Calculated properties

pristine monoclinic HfO₂(-111), surface O atom (bonded to 2 Hf, and to Si of the adsorbate; 0.2 Å above the adsorbate-free surface's top heavy atom) beside reacted Si2Cl6 (split into Cl4Si2 (on Hf and O) and 2 × Cl (on Hf)), coverage = 0.76/nm2 by r²SCAN+rVV10 (remark: other products may be lower) -> O-Hf bond length (min) 2.21 Å, d_max(O–Hf) 2.28 Å, substrate–adsorbate bond distance d(O–Si) 1.61 Å